First-principles data

With r2SCAN+rVV10, we obtain for C14H8CuN8 [Cc] a net magnetic moment of 0.03 μB per atom.
With r2SCAN meta-GGA, we obtain for tetragonal LaYSn [I4/mmm, No. 139] a net magnetic moment of 0.35 μB per atom.
With r2SCAN meta-GGA, we obtain for tetragonal Np₂Ni₂In [P4/mbm, No. 127] a net magnetic moment of 0.00 μB per atom.
Calculations on monoclinic Cs₃Ag₂PuCl₈ [C2/m, No. 12] with r2SCAN+U yield a net magnetic moment of 0.36 μB per atom.
Calculations on tetragonal CuIr₂O₆ [P4₂/mnm, No. 136] with r2SCAN+U yield a net magnetic moment of 0.00 μB per atom.
Calculations on hexagonal La₃Y [P-6m2, No. 187] with r2SCAN meta-GGA yield a net magnetic moment of 0.00 μB per atom.
With r2SCAN meta-GGA, we obtain for monoclinic FeTh₂Se₅ [C2/c, No. 15] a net magnetic moment of 0.00 μB per atom.
Calculations on cubic Sc₂Ni₂₁B₆ [Fm-3m, No. 225] with r2SCAN meta-GGA yield a net magnetic moment of 0.04 μB per atom.